DFT results

According to hybrid DFT (HSE06), IrCoPb$_{2}$ (space group P4/mmm) has a density of states N(E) averaged over approximately E$_{F}$ ± 0.2 eV of 0.482 states/eV per atom, a spin polarization ratio near the Fermi energy of -26.67 % and a maximum local spin moment of 1.962 μ_B.
According to DFT (LDA), HfPdSb (space group P$\bar{6}$2m) (ε$_{biax}$ = +1% in the (0001) plane) has a density of states N(E) averaged over approximately E$_{F}$ ± 0.2 eV of 0.733 states/eV per atom, an elastic strain energy of 1.683 meV per atom and an average of the two in-plane principal stresses (tension taken as positive) of 1.484 GPa.
According to hybrid DFT (HSE06), GaHfZr2N4 (space group P2/m) (on the lattice of ScHfZr2N4) has a density of states N(E) averaged over approximately E$_{F}$ ± 0.2 eV of 0.260 states/eV per atom.
At the r²SCAN+rVV10 level, PdSe (palladium monoselenide) (space group R$\bar{3}$m) shows a density of states N(E) averaged over approximately E$_{F}$ ± 0.2 eV of 0.532 states/eV per atom and an average Fermi velocity of 6.698 10⁵ m/s.
At the DFT (r2SCAN) level, Ag$_{4}$NiIn$_{3}$ (space group P2/m) (ε$_{biax}$ = +3% in the (100) plane) shows a density of states N(E) averaged over approximately E$_{F}$ ± 0.2 eV of 0.340 states/eV per atom.
At the DFT (LDA) level, RhPtNiGa (space group F-43m) shows a density of states N(E) averaged over approximately E$_{F}$ ± 0.2 eV of 1.207 states/eV per atom, an average Fermi velocity of 1.915 10⁵ m/s, a spin polarization ratio near the Fermi energy of -47.58 %, a maximum local spin moment of 0.474 μ_B, a magnetocrystalline anisotropy energy (positive for an easy axis) of 0.000 meV per atom and a magnetocrystalline anisotropy energy density (positive for an easy axis) of 0.000 MJ/m³.
At the GAM level, HfFeSi (space group P4/nmm) (remark: doubtful: it relaxed to a cell whose proportions differ from the given one's by over 8%) shows a density of states N(E) averaged over approximately E$_{F}$ ± 0.2 eV of 0.981 states/eV per atom, a Voigt–Reuss–Hill shear modulus of 128.3 GPa, an E$_{VRH}$ of 318.5 GPa, an elastic modulus C$_{11}$ of 319.4 GPa, an elastic modulus C$_{12}$ of 155.5 GPa and an elastic modulus C$_{13}$ of 133.3 GPa.
According to DFT (PBEsol), Hf2FeIr3 (space group Cmmm) has a density of states N(E) averaged over approximately E$_{F}$ ± 0.2 eV of 0.761 states/eV per atom, a spin polarization ratio near the Fermi energy of -38.35 %, a Voigt–Reuss–Hill shear modulus of 93.35 GPa, an E$_{VRH}$ of 246.9 GPa, a maximum local spin moment of 2.110 μ_B and a VRH Poisson's ratio of 0.323.
At the DFT (r2SCAN) level, monoclinic NbTe2 (space group C2/m) (+0.75% uniaxial strain along [010]) shows a density of states N(E) averaged over approximately E$_{F}$ ± 0.2 eV of 0.415 states/eV per atom, an elastic strain energy of 0.332 meV per atom and a stress along the uniaxial loading direction (positive for tension) of 0.586 GPa.
According to DFT (r2SCAN), Sc$_{3}$Rh$_{2}$Pt (space group P4/mmm) (ε$_{biax}$ = -3% in the (001) plane) (remark: doubtful: the k-mesh, or the interpolation on it, may be too coarse) has a density of states N(E) averaged over approximately E$_{F}$ ± 0.2 eV of 0.369 states/eV per atom, an elastic strain energy of 21.77 meV per atom and an average of the two in-plane principal stresses (tension taken as positive) of -4.778 GPa.
At the revTPSS level, ZrNb$_{3}$Os (space group R3m) shows a density of states N(E) averaged over approximately E$_{F}$ ± 0.2 eV of 0.896 states/eV per atom.
According to optB88-vdW, Ca$_{2}$In$_{6}$SiGe (space group Amm2) has a density of states N(E) averaged over approximately E$_{F}$ ± 0.2 eV of 0.375 states/eV per atom.
At the WC level, NiAs-type molybdenum mononitride (space group P6$_{3}$/mmc) (1.5 GPa) shows a density of states N(E) averaged over approximately E$_{F}$ ± 0.2 eV of 0.478 states/eV per atom and an average Fermi velocity of 6.831 10⁵ m/s.
At the r²SCAN+rVV10 level, Zr$_{2}$Ir$_{2}$GaAl (space group P$\bar{6}$m2) shows a density of states N(E) averaged over approximately E$_{F}$ ± 0.2 eV of 0.615 states/eV per atom.
According to HSE06+D3(BJ), NbMo$_{2}$S$_{3}$Se$_{3}$ (space group P3m1) (under uniaxial strain of +1% in the [1$\bar{1}$00] direction, other dimensions fixed) has a density of states N(E) averaged over approximately E$_{F}$ ± 0.2 eV of 0.209 states/eV per atom.
At the N12-SX level, Ti$_{3}$SSe$_{3}$Te$_{2}$ (space group P3m1) (using the Hf$_{3}$SSe$_{3}$Te$_{2}$ cell parameters) (remark: doubtful: the average over energy may be far from the value at the Fermi level itself, and can even change the other way) shows a density of states N(E) averaged over approximately E$_{F}$ ± 0.2 eV of 0.167 states/eV per atom.
At the DFT (PBEsol) level, Nb$_{4}$Cu$_{3}$Rh (space group Pmmm) (using the Nb$_{4}$Ir$_{3}$Rh cell parameters) shows a density of states N(E) averaged over approximately E$_{F}$ ± 0.2 eV of 0.860 states/eV per atom.
According to HISS, Ru$_{4}$CoAu$_{4}$ (space group I4/mmm) (ε$_{biax}$ = -1.2% in the (100) plane) has a density of states N(E) averaged over approximately E$_{F}$ ± 0.2 eV of 0.444 states/eV per atom, a spin polarization ratio near the Fermi energy of -33.13 % and a maximum local spin moment of 2.547 μ_B.
According to BEEF-vdW, NbMoIr$_{2}$Co$_{4}$ (space group Cmmm) has a density of states N(E) averaged over approximately E$_{F}$ ± 0.2 eV of 0.737 states/eV per atom, a spin polarization ratio near the Fermi energy of 12.04 % and a maximum local spin moment of 0.355 μ_B.
According to DFT (r2SCAN), Sb2AuTe4 (space group P3m1) has a density of states N(E) averaged over approximately E$_{F}$ ± 0.2 eV of 0.462 states/eV per atom.
At the rMS-RPBEl level, TmMg$_{3}$ (space group Pm$\bar{3}$m) (using the TmIn$_{3}$ cell parameters) shows a density of states N(E) averaged over approximately E$_{F}$ ± 0.2 eV of 2.256 states/eV per atom, an average Fermi velocity of 1.868 10⁵ m/s, a spin polarization ratio near the Fermi energy of -67.43 % and a maximum local spin moment of 1.367 μ_B.
According to DFT (PBEsol), TaMoNiAl (space group F$\bar{4}$3m) has a density of states N(E) averaged over approximately E$_{F}$ ± 0.2 eV of 0.499 states/eV per atom, an average Fermi velocity of 2.408 10⁵ m/s, a Voigt–Reuss–Hill shear modulus of 71.85 GPa, an E$_{VRH}$ of 192.4 GPa, an elastic modulus C$_{11}$ of 289.8 GPa and an elastic modulus C$_{12}$ of 153.9 GPa.
According to DFT (PBEsol), Sc$_{2}$FeGaC (space group P4/mmm) has a density of states N(E) averaged over approximately E$_{F}$ ± 0.2 eV of 0.624 states/eV per atom.
At the MS0 level, Mo$_{2}$GaC (space group P$\bar{6}$m2) ([1$\bar{1}$00]–[11$\bar{2}$0] shear strain: +2.25%) (remark: doubtful: the average over energy may be far from the value at the Fermi level itself, and can even change the other way) shows a density of states N(E) averaged over approximately E$_{F}$ ± 0.2 eV of 0.539 states/eV per atom.